Computed values

Task: estimate the r2SCAN+rVV10 result for Sr3Ga2P4 (Pnnm).
Answer: bulk modulus under hydrostatic loading 48.5 GPa

Q: What does r2SCAN+rVV10 give for ordered NbSe$_{0.5}$S$_{1.5}$ (P3m1, No. 156)?
A: The bulk modulus under hydrostatic loading is 36.7 GPa.

Q: What does r2SCAN+rVV10 give for In2Te3 (C2/m)?
A: The bulk modulus under hydrostatic loading is 17.5 GPa.

Task: estimate the DFT-r2SCAN result for Y$_{5}$Si$_{3}$ (I4/mcm, No. 140).
Answer: bulk modulus under hydrostatic loading 66.7 GPa

Q: What does r2SCAN+rVV10 give for Sr12Bi4PN3 (Im-3m)?
A: The bulk modulus under hydrostatic loading is 44.5 GPa.

Task: estimate the DFT-r2SCAN result for CdAgO$_{2}$ (C2/m, No. 12).
Answer: bulk modulus under hydrostatic loading 125 GPa

Q: What does DFT-r2SCAN give for Sr$_{4}$B$_{2}$O$_{8}$ (P$\bar{1}$, No. 2)?
A: The bulk modulus under hydrostatic loading is 57.0 GPa.

Q: What does DFT-r2SCAN give for InPd$_{9}$Nb$_{2}$ (P4/mmm, No. 123)?
A: The bulk modulus under hydrostatic loading is 189 GPa.